Calculated properties

At the DFT (LDA) level, Ga replacing Fe in BaFe2Al9 (#191) (substitution level 1/4) (remark: doubtful: it includes the strain energy of another functional's geometry) shows an energy of substitution of 1.9 eV.

According to MACE-MPA-0+D3(BJ) (machine-learned potential), Ti replacing Nb in lithium zinc niobate (#91) (substitution level 1/4) has an energy of substitution of -0.4 eV.